Calculated properties

Calculations on Al2NP (P3m1) with HSE06 yield a calculated energy gap of 0.3 eV. Calculations on the (110) face of face-centered cubic rhodium (10.7-Å-thick slab) with MEAM (force field) yield a surface energy per unit area of 2.9 J m⁻².